Simulation summary

We ran r2SCAN+rVV10 on one Ne atom in ZrSiO4 with an amorphous structure (at one cell's bottleneck, in a ring of 5 Zr and 5 O atoms, centred 1.6 Å from the nearest atom of the undisturbed glass, closest contact Ne to O 2.31 Å) (remark: not checked against measurements; a learned potential made the glass; bonds of the glass change) and found that its barrier to permeation (highest point of the easiest path through the glass, relative to the free gas) is 0.72 eV, its barrier to diffusion (highest point of the easiest path through the glass, relative to the lowest site) is 0.89 eV and its zero-point correction to the barrier to permeation is 0.03 eV.
When W on Hf's site next to a vacancy of O in monoclinic HfO2 in P21/c (on the O site with 3 Hf neighbours at a mean 2.08 Å, net spin 2 μB at charge -2 and 1 μB at charge -3) is calculated with DD-r2SCAN (remark: the spin is unsure), the transition level above valence band (-2/-3) is 5.57 eV and the transition level below conduction band (-2/-3) is 1.01 eV.
We ran r2SCAN+rVV10 on a C atom (bonded to 3 H and O) of intact adsorbed MeOH on adsorbate-free Pt(111) (θ = 0.94 nm⁻²) and found that its bond length C-H is 1.09 Å, its bond length C-O is 1.44 Å and its height above the adsorbate-free surface's top heavy atom is 3.0 Å.
We ran harmonic transition-state theory on rev-vdW-DF2 on the reaction Co(tmeda)Cl2* → CoCl2* + tmeda* on Si-terminated CoSi2(111) precovered with 6.1 I per nm² (1.49 nm² cell, tmeda: tetramethylethylenediamine) (remark: this method missed its lab check on clean surfaces' barriers; an adsorbed state may be short-lived; the layer rearranges into a higher form than its reference, and a lower one may exist; the search may have missed a lower arrangement of the layer; getting through the layer probably has a higher barrier; may be too fast, as any rise to the separated fragments isn't counted) and found that its log10 of the forward rate constant in s⁻¹ (200 °C) is 11.8, its log10 of the forward rate constant in s⁻¹ (300 °C) is 12.1 and its log10 of the forward rate constant in s⁻¹ (400 °C) is 12.3.
When a vanadium substitutional on titanium in antiferrodistortive SrTiO3 (charge 0, spin 1/2, about C1 symmetry, nucleus: O with 1 V at 1.94 Å, 1 Ti at 1.95 Å and 2 Sr at 2.64 to 2.67 Å, 1.94 Å from the atom with the most spin) is calculated with r2SCAN on HSE06 geometries (remark: some of the distortion may be the host's own), the quadrupole coupling eQVzz/h of ¹⁷O is -2.02 MHz and the net spin on the atom (in its Voronoi cell) is 0.019 electrons.
When an N atom (bonded to 3 Ga at 1.84 to 1.87 Å; 2.0 Å from the defect's centre; 4.2 Å into the GaN from the interface at the Ga face (0001) of GaN) at a Ga vacancy (charge +2; spin moment 1 μB; 3.4 Å into the GaN from the interface at the Ga face (0001) of GaN) in a stack of GaN(0001)–Al2O3 interface structure is calculated with PBEsol ΔSCF on HSE06 geometries (remark: atoms' shifts narrowly missed their lab check; one small model of the interface; the glass has partly ordered; the mean of any spin-split line; includes a wider rearrangement of the stack; atoms move off their sites; not converged with the cell's size), the core-level N 1s binding-energy shift (relative to the mean line inside the GaN without the defect) is -1.16 eV.
We ran r2SCAN meta-GGA on an O atom (bonded to 1 In and 1 Ga at 1.80 to 2.07 Å) in non-crystalline In-Ga oxide of metal composition In:Ga = 3:1 (sample 8, generated by quenching, no defect introduced) (remark: such values missed their lab check; a learned potential made the glass) and found that its quadrupole coupling C_Q of ¹⁷O is -5.76 MHz and its field-gradient asymmetry η is 0.78.
We ran PBE0-D4//rev-vdW-DF2 on solid Cu3(C9H24N3Si2)2(hmds) (C9H24N3Si2 has SMILES CN(C)C(=N[Si](C)(C)C)[N-][Si](C)(C)C) (molecular crystal, sp. gr. C2/c, Z(primitive) = 2) (remark: the same calculation in rev-vdW-DF2 missed its lab check on differences between like compounds; melting and decomposition are ignored; this method overstates metal-organics' vapor pressures, on average over tenfold) and found that its log10 of the vapor pressure in Pa (25 °C) is -6.5, its log10 of the vapor pressure in Pa (200 °C) is 2.9, its log10 of the vapor pressure in Pa (250 °C) is 4.4, its log10 of the vapor pressure in Pa (300 °C) is 5.7 and its sublimation temperature at a vapor pressure of 1 Torr is 450 K.
We ran r2SCAN ΔSCF on HSE06 geometries on an O atom (bonded to 1 O at 1.45 Å, 1 Zn at 2.06 Å and 2 In at 2.24 to 2.27 Å; 3.5 Å from the defect's centre; 5.2 Å into the amorphous InGaZn4O7 from the interface) at interstitial O (charge 0; 2.5 Å into the amorphous InGaZn4O7 from the interface) in a stack of amorphous Al2O3 on amorphous InGaZn4O7 (remark: atoms' shifts narrowly missed their lab check; one small model of the interface; includes a wider rearrangement of the stack; atoms move off their sites) and found that its core-level O 1s binding-energy shift (relative to the same atom without the defect) is 2.89 eV.
We ran r2SCAN meta-GGA on P-doped ZnO (P63mc, 1.39% of Zn sites substituted, 5.9×10²⁰ cm⁻³) (periodically repeated neutral impurity with 3m point symmetry, at the pure host's r2SCAN lattice constants) (remark: not checked against measurements) and found that its mean nearest-neighbor distance of P is 1.568 Å, its shortest nearest-neighbor distance of P is 1.568 Å, its longest nearest-neighbor distance of P is 1.569 Å, its displacement of P from the lattice site is 0.02 Å, its mean nearest-neighbor distance of the replaced atom in the undoped host is 1.973 Å and its mean linear lattice strain if the cell were freed is 0.234 %.
We ran r2SCAN on HSE06 geometries on the gallium-tantalum pair (GaHf–TaHf) in HfZrO4 in Pc (polar orthorhombic phase, Hf and Zr in alternate (001) planes, charge +1, spin 1/2, about C1 symmetry, nucleus: Ta with 7 O at 1.92 to 2.27 Å, part of the defect, 4.22 Å from the atom with the most spin) (remark: transition-metal guests' couplings missed their lab check; a lower, rearranged state exists; the isotropic part lacks core polarization; in a test radical the isotropic part was over 25% off the all-electron value) and found that its axial ¹⁸¹Ta hyperfine coupling b (A∥ = a + 2b) is 0.47 MHz.
We ran r2SCAN-D4//ωB97X-D3(BJ) on the gas-phase oxidative addition IrCl3 + Si2H6 → Ir(SiH3)2Cl3 (remark: the same calculation in ωB97M-V missed its lab check on activation energies; strong spin-orbit coupling is left out) and found that its activation enthalpy at 298 K (from separated reactants, triplet path) is -135.9 kJ/mol.
We ran a collision-limit estimate on ωB97M-V//PBE0-D3(BJ) on the gas-phase reaction WCl5(NCMe) → WCl5 + MeCN (NCMe: acetonitrile) (remark: not checked against measurements; spin-orbit coupling is treated only roughly) and found that its log10 of an upper bound on the high-pressure rate constant in s⁻¹ (200 °C) is 9.4, its log10 of an upper bound on the high-pressure rate constant in s⁻¹ (300 °C) is 10.8 and its log10 of an upper bound on the high-pressure rate constant in s⁻¹ (400 °C) is 11.7.
We ran r2SCAN meta-GGA on an additional titanium atom in the amorphous AlN matrix (charge state +1, averaged over cells) (remark: not checked against measurements; a learned potential made the glass; charge or spin leaves the guest in some cells; a lower path may be missing) and found that its barrier to migrate 10 Å from its lowest site is 3.63 eV.
We ran transition-state theory on r2SCAN+rVV10 with PBEsol's prefactor on a single Mn atom adsorbed on Rh(111) (remark: this method missed its lab check on barriers; the slab's magnetism may be an artefact; only a scale, as the barrier is under 3 kT) and found that its rate per path of hopping in the easiest direction (250 °C) is 1.8e+11 s⁻¹ and its rate per path of hopping in the easiest direction (400 °C) is 3.1e+11 s⁻¹.
When the fluorine-zirconium pair (FO–ZrLa) in hexagonal La2O3 in P-3m1 (charge +1, spin 1/2, on the O site with 6 La at a mean 2.73 Å, about C1 symmetry, nucleus: F with 5 La at 2.62 to 2.92 Å and 2 O at 2.95 to 3.00 Å, part of the defect, 3.32 Å from the atom with the most spin) is calculated with HSE06 hybrid DFT (remark: in a test radical the isotropic part was over 25% off the all-electron value), the principal ¹⁹F hyperfine value (smallest in size) is 9.52 MHz, the principal ¹⁹F hyperfine value (middle in size) is 9.66 MHz, the principal ¹⁹F hyperfine value (largest in size) is 16.0 MHz and the core-polarization part of the isotropic ¹⁹F hyperfine coupling is -0.82 MHz.
We ran rev-vdW-DF2//r2SCAN+rVV10 on AlHMe2 adsorbed on Si(111), with one H on each top Si atom (adsorbed without dissociation, 0.87/nm²) (remark: not checked against measurements; counts from the monomer, though the vapour can be largely dimers) and found that its adsorption energy (negative if bound) is -0.41 eV.
We ran rev-vdW-DF2 on an ordered monolayer of the carboxylic acid C7H5F9O2 (R-COOH → RCOO* + ½ H2, R = 1H,1H,2H,2H-perfluorohexyl) on bare W(110) substrate (remark: not checked against measurements; a small difference, which magnifies errors; at one density or more, a carboxylate has bent over, and binds through its carbon too) and found that its reaction energy per added molecule (on going from 2.36 to 2.83 per nm², negative if favourable) is -1.7 eV and its reaction energy per added molecule (on going from 2.83 to 3.54 per nm², negative if favourable) is -2.9 eV.
When the band of the free N-H stretch of hydrogen-bonded NH2 bonded to Si (one mode per cell) at the reacting site after the step N-HfCl2(NH2)* + NH3 → N-HfCl(NH2)2* + HCl (earlier: HfCl4 binds at N-H and loses Cl as HCl, then NH3 replaces the grafted group's Cl with NH2, releasing HCl) on (0001) face of beta-Si3N4 carrying 6.0 NH2 sites and 6.0 NH sites per nm² (slab model with a cell area of 1.5 nm²) is calculated with r2SCAN+rVV10 (remark: such values missed their lab check in r2SCAN+rVV10; the product may have lower forms), the harmonic wavenumber is 3549 cm-1 and the harmonic wavenumber with D in place of H is 2601 cm-1.
We ran optB88-vdW on rev-vdW-DF2 geometries on an ordered monolayer of the amine C6H7N (R-NH2 → RNH2*, R = phenyl) on bare Re(0001) (5.08 molecules per nm², 2 per cell) (remark: not checked against measurements; not every molecule is bonded to the surface) and found that its reaction energy per molecule (from the uncoated surface and the gas, negative if favourable) is -1.09 eV.
We ran CCSD(T)//ωB97X-D3(BJ) on the gas-phase dissociative ionization e⁻ + SeH(OSiMe3) → Se(OSiMe3) + H⁺ + 2 e⁻ (remark: not checked against measurements) and found that its thermochemical threshold energy at 0 K is 16.58 eV.
When a Zn atom (bonded to 3 O and 1 H; to 4 O without the defect; 1.67 Å from the defect) at interstitial H (charge -1; as H on metal; nearest metals Zn at 1.6 Å, Zn at 1.7 Å, In at 2.9 Å, In at 3.3 Å and Zn at 3.6 Å) in amorphous In-Zn oxide (In:Zn = 2:1) is calculated with HSE06 on r2SCAN geometries (remark: such values missed their lab check; a learned potential made the glass; usually not the lowest form at this charge; includes a lasting rearrangement of the glass), the quadrupole coupling C_Q of ⁶⁷Zn is -11.3 MHz.
When SrZrO3 (perovskite, 8 f.u. cell, 1 Ga in place of Zr, 1 F in place of O) (most favorable arrangement found, cell and ions relaxed, space group P1, pseudo-cubic axes with a ≤ b ≤ c, monodomain fixed-strain response at 0 K) is calculated with DFT-LDA (remark: the same calculation in r2SCAN+rVV10 missed its lab check; the cell is polar, so this may be a frozen ferroelectric's response), the mean static permittivity is 30.2, the static permittivity along a is 28.2, the static permittivity along b is 28.3 and the static permittivity along c is 34.0.
We ran r2SCAN+rVV10 on the reaction O-H* + Zr(MeCp)2Me(OMe) → O-Zr(MeCp)2Me* + MeOH (first ligand exchange) on hydroxylated monoclinic ZrO2(-111) surface bearing 4.5 bridging OH per nm² (computational cell spanning 1.33 nm^2) (remark: includes a rearrangement of the surface) and found that its zero-point correction to the adsorption energy before reaction is 0.03 eV.